* HfZrSTeSe2 (Pm), -1.5% biaxial strain in the (100) plane: HSE06+D3(BJ) (remark: doubtful) calculated smallest direct gap 0.539 eV